DFT results

the reaction SiH₂I₂* → SiHI₂* + H* on Ru/Si-terminated CsCl-type RuSi(110) with 2.1 trimethylenemethane (tmm) per nm² preadsorbed (0.97 nm² cell, tmm: trimethylenemethane) was studied in r²SCAN+rVV10//rev-vdW-DF2 (remark: the same calculation in rev-vdW-DF2 missed its lab check on clean surfaces' barriers; the surface itself rearranges; the layer rearranges into a higher form than its reference, and a lower one may exist; the barrier may be too low, as DFT didn't follow the whole path), where its Ea,rev (from separately adsorbed products) equals 1.22 eV and its Ea,app (from the gas-phase reactant) equals -1.34 eV.